Simulation summary

AgInSe₂ in I4₁/amd by LDA => density of states within about 0.2 eV of the Fermi level 0.261 states/eV per atom, energy relative to the I-42d structure 2.54 meV/atom